Relaxed structures from a DFT study of the gas-phase protolysis WH2Cp2 + (CH3)3CNH2 → WH((CH3)3CNH)Cp2 + H2

They can include metastable forms and fragments. Learned potentials proposed many of the starting structures.

A free molecule (14 C, 21 H, 1 N and 1 W atoms, singlet), relaxed in ωB97X-D3(BJ):
37
pbc="F F F"
W -0.567 0.948 0.092
C 1.253 -1.861 -1.69
H 1.393 -0.838 -2.068
H 2.135 -2.456 -1.982
H 0.371 -2.299 -2.184
C 1.069 -1.842 -0.162
C 0.839 -3.282 0.323
H -0.08 -3.699 -0.124
H 1.678 -3.939 0.045
H 0.731 -3.308 1.42
C 2.367 -1.317 0.475
H 2.29 -1.319 1.574
H 2.568 -0.288 0.143
H 3.229 -1.943 0.192
N -0.092 -1.042 0.238
H -0.819 -1.632 0.613
C 0.223 0.742 2.348
H 0.598 -0.212 2.707
C -1.14 1.125 2.329
H -1.963 0.599 2.809
C -1.193 2.415 1.681
H -2.076 3.043 1.608
C 0.123 2.772 1.254
H 0.433 3.704 0.787
C 0.994 1.711 1.677
H 2.067 1.661 1.507
C -2.363 1.945 -0.82
H -2.991 2.657 -0.293
C -1.232 2.269 -1.633
H -0.826 3.258 -1.83
C -0.805 1.045 -2.25
H 0.036 0.936 -2.93
C -1.654 0.009 -1.82
H -1.524 -1.042 -2.062
C -2.605 0.523 -0.901
H -3.426 -0.029 -0.447
H 0.961 0.987 -0.629
